Compound  Symmetry  Case  Functional  Isotropic ¹³C hyperfine coupling constant [MHz]  b(¹³C) (where A∥ = a + 2b) [MHz]  net spin within the atom's Voronoi cell [electrons]
4H-carborundum  #186  B-for-C substitution neighboring a Ge-for-Si substitution (B_C–Ge_Si), 4H polytype, charge 0, spin 1/2, on the hexagonal site of Si and the quasi-cubic site of C, about C1 symmetry, nucleus: C with 4 Si at 1.89 to 1.90 Å, 3.04 Å from the atom with the most spin  DD-PBE0 on HSE06 geometries  15.8  11.4  0.103
C  Fd-3m  Mg on C's site next to Sn on C's site, charge -1, spin 1/2, about C1 symmetry, nucleus: C with 4 C at 1.45 to 1.55 Å, 4.37 Å from the atom with the most spin  PBEsol on HSE06 geometries  19.6  1.18  0.015